* Ti substituting for Sc at the Σ5 (210)[001] symmetric tilt grain boundary in L12 Al3Sc, 2.68 solute atoms per nm²: LAK + Landauer transport (remark: the same calculation in r2SCAN missed its lab check on pure metals' clean boundaries; may not be converged) specific resistance added to the clean boundary's 0.11 fΩ m², specific resistance 1.67 fΩ m², mean electron reflection probability 49.0 %, Landauer conductance per area 0.2927 ×10¹⁵ S/m²
* the gas-phase dissociative electron attachment e⁻ + RhOI → RhO⁻ + I: r²SCAN-D4//ωB97X-D3(BJ) (remark: not checked against measurements) thermochemical threshold energy at 0 K 0.99 eV
* the reaction AlF2* → AlF* + F* on Al/Rh-terminated RhAl(110): optB88-vdW//rev-vdW-DF2 (remark: this method puts whole depositions too far uphill) reaction energy (each species adsorbed separately) 0.68 eV
* amorphous InGaZnO_x (In/Ga/Zn molar ratio 10/1/1), In atom (bonded to 5 O at 2.07 to 2.24 Å), sample 2, generated by quenching, no defect introduced: r²SCAN with semicore states (remark: such values missed their lab check, which had only other elements; a learned potential made the glass) quadrupole coupling C_Q of ¹¹⁵In -287 MHz
* O-vacancy defect in a-In-Ga-Zn-O of metal composition In:Ga:Zn = 2:1:1 (atomic), structure 4, 171 atoms per cell, EF = EC, μ = ½E(O2): hybrid DFT (HSE06) (remark: a learned potential made the glass; not checked against measurements; corrected for the glass's own relaxation) formation energy at the most stable site (charge +2) 1.77 eV
* (2×1) phase of H-covered Si(001), band of the twist of SiH2 bonded to two Si (one mode per cell) at the reacting site before the step H* + H* → H2(g) (with both atoms from the first of two neighbouring top atoms that aren't dimerised (SiH-H and GeH-H); each site atom also has an outer H), slab model with a cell area of 2.4 nm²: rev-vdW-DF2 harmonic wavenumber 580 cm-1
* SnF4(001), reaction Sn* + F* + Hacac(g) → Sn(acac)* + HF(g) at a top Sn atom (originally bonded to 6 F), 1.65 nm² cell: ωB97M-V//r²SCAN+rVV10 (remark: not checked against measurements) reaction energy of the ligand's uptake -0.68 eV
* amorphous InGaZnO_x (In/Ga/Zn molar ratio 4/2/3), O atom (neighbours Zn at 2.00 Å (which has 5 O), In at 2.10 Å (4 O), In at 2.30 Å (5 O), In at 2.31 Å (5 O); 2.6 Å from the defect) at an O vacancy (charge 0; the missing O was bonded to 1 In, 1 Ga and 1 Zn; nearest metals Ga at 1.6 Å, Zn at 1.7 Å, In at 2.3 Å, In at 3.0 Å and Zn at 3.1 Å), convolved with a 1 eV broadening function, energies calibrated on the observed peak of ZnO: LAK with a full core hole on r²SCAN geometries (remark: such values missed their lab check; a learned potential made the glass) onset of the O K-edge absorption (where the cross-section reaches 0.25 Mb) 530.95 eV, centroid of the O K-edge absorption (over 528 to 548 eV) 538.18 eV, peak energy of the O K-edge absorption (1st of 3 peaks) 534.7 eV, peak energy of the O K-edge absorption (2nd of 3 peaks) 537.4 eV, peak energy of the O K-edge absorption (3rd of 3 peaks) 542.7 eV